a Pca2_1 ZrO₂ (100) slab in vacuum (6 cation layers) (polar axis c, 1×2 cell, bare, doped with 1 N for O and 1 F for O per 51 Å² cell, dopants in the middle layers) was studied in r2SCAN+rVV10 (remark: not checked against measurements; the doped film is only metastable), where its mean number of cations bound to F equals 3, its mean bond length of F equals 2.250 Å, its mean Bader charge of F equals -0.82 e, its mean number of cations bound to N equals 4, its mean bond length of N equals 2.160 Å and its mean Bader charge of N equals -1.68 e.